Simulation summary

When monoclinic Zn₇Pt₄Sr₃ (C2/m) is calculated with r2SCAN meta-GGA, the ΔH_f is -0.62 eV per atom.
When monoclinic TaTiSc₂N₄ (P2/m) is calculated with r2SCAN meta-GGA, the bandwidth of hyperbolic dispersion is 0.04 eV and the average interband contribution to Im(ε) in the 800–2500 nm range is 16.
When monoclinic Zr₅MgN₆ (C2/m) is calculated with HSE06 hybrid DFT, the calculated band gap E_g is 0.00 eV.
We ran r2SCAN+rVV10 on triclinic K₃Os(SO₂)(CN)₄·H₂O (P-1) and found that its E_hull is 159 meV/atom, its cohesive energy per atom is 5.04 eV per atom, its density is 3.00 g cm⁻³ and its formation enthalpy with spin-orbit coupling is -0.723 eV per atom.